First-principles data

compound & symmetry & method & remark & result \\
\hline
YIrP & P2$_1$3, No. 198 & r²SCAN & - & atomic volume 19.1 Å³ per atom \\
MnGeSe$_3$ & R$\bar{3}$, No. 148 & r2SCAN+rVV10 & - & magnetic moment on the manganese atom 4.03 Bohr magnetons; magnetic moment on the selenium atom -0.07 Bohr magnetons \\
Zn$_4$MnSe$_5$ & R3m, No. 160 & r²SCAN & - & mean Bader atomic volume of zinc 14.7 Å^3; mean Bader atomic volume of manganese 15.1 Å^3; mean Bader atomic volume of selenium 31.5 Å^3 \\
perovskite LaZrO$_2$N & - & r²SCAN & - & number of electrons in occupied 5d states per La atom 1.3; La 5d-band center vs. VBM (occupied states) -2.88 eV; number of electrons in occupied 4f states per La atom 0.2; La 4f-band center vs. VBM (occupied states) -1.87 eV; number of electrons in occupied 4d states per Zr atom 1.9; Zr 4d-band center vs. VBM (occupied states) -3.52 eV \\
Y4AsSe3 & I4/mmm & r²SCAN & - & formation energy per atom -2.00 eV atom⁻¹ \\
Ba$_3$Zn$_3$Ga$_2$ & Cmcm, No. 63 & r²SCAN & metallic, and in good metals electrons carry most of the heat & K/G 2.42; longitudinal acoustic velocity 2.84 km s⁻¹; transverse acoustic velocity 1.47 km s⁻¹; average speed of sound 1.64 km s⁻¹; T$_D$ 159 K; minimum phonon thermal conductivity 0.34 W/m·K \\
Rb$_4$PrHo$_3$Se$_8$ & R$\bar{3}$m, No. 166 & r2SCAN+rVV10 shifted to the HSE06 gap & - & n(E ⊥ c) at 589 nm 2.47; n (E ∥ c, λ = 589 nm) 2.32 \\
Y2ZnTe & R-3m & r2SCAN+rVV10 & - & Fermi-level density of states 0.63 per eV per atom \\
CsAuSnSe$_3$ & C2/m, No. 12 & HSE06 & - & computed band gap 1.88 eV \\
GdSc(BO$_3$)$_2$ & R$\bar{3}$, No. 148 & r²SCAN & - & net magnetic moment μ 0.70 μB/atom \\
ordered VSe$_{1.5}$S$_{0.5}$ & P$\bar{6}$m2, No. 187 & r2SCAN+rVV10 & - & nearest-neighbour V–S distance 2.39 Å; nearest-neighbour V–Se distance 2.48 Å \\
CuZn$_3$W$_4$O$_{16}$ & P2, No. 3 & HSE06 & - & maximum magnitude of the atomic-sphere moment μ(Cu) 0.80 Bohr magnetons \\